First-principles data

When SnO5Se(110) surface in C2/c is calculated with r²SCAN+rVV10, the ionisation potential from a semi-local functional is 9.43 eV and the semilocal electron affinity χ = E_vac − EC is 6.81 eV.
When PdHgO2 in P2_1/c is calculated with G0W0 with the Bethe-Salpeter equation (from r²SCAN), the lowest direct exciton energy (G0W0+BSE) is 1.97 eV and the computed Eb of the optical-gap exciton is 0.21 eV.